Calculated properties

Crystal & Symmetry & Case & Functional & Result \\
\hline
Nd2Fe13Co4B2 & C2/m & - & PBE & cell parameter a 9.665 Å; lattice constant b 8.696 Å; cell length c 6.547 Å; interaxial angle β in the conventional cell 98.20 deg \\
Ge$_{2}$BiSb$_{3}$Te$_{8}$ & Cm & - & PBE & ΔE$_{f}$ 0.00 eV atom⁻¹ \\
AlIn$_{2}$P$_{2}$As & P3m1 & at 1.5 GPa & r2SCAN & V/N 24.2 Å³/atom \\
ordered Sn$_{0.75}$Si$_{0.25}$O$_{2}$ & C2/m & +0.5% isotropic strain within the (001) plane & PET-OMAD-S (machine-learned potential) & V/N 11.0 Å³/atom \\
InGaSSe & - & sheet, -1.5% biaxial strain in its plane & PET-OMat-S+D3(BJ) (machine-learned potential) & energy relative to the unstrained structure 3.721 meV per atom; average in-plane stress (tensile positive) -1.300 N/m \\
Mo$_{3}$TaS$_{5}$Te$_{3}$ & Pm & - & PBE+D3(BJ) & distance from tantalum to the closest atom in its first coordination shell 2.396 Å; maximum distance from Ta to its first-shell neighbors 2.396 Å \\
TaNbN2 & P-6m2 & -2% uniaxial strain along [0001] & PBE & cell parameter a 2.963 Å; cell length c 5.661 Å; ρ 11.64 g/cc; average nearest-neighbor distance 2.220 Å; distance from nitrogen to the closest atom in its first coordination shell 2.219 Å; maximum distance from N to its first-shell neighbors 2.222 Å \\
NiPtGe$_{2}$ & P2$_{1}$/m & - & PBE & cell parameter a 5.522 Å; lattice constant b 3.642 Å; cell length c 6.108 Å; ρ 10.79 g/cc; average nearest-neighbor distance 2.421 Å; interaxial angle β in the conventional cell 90.06 deg \\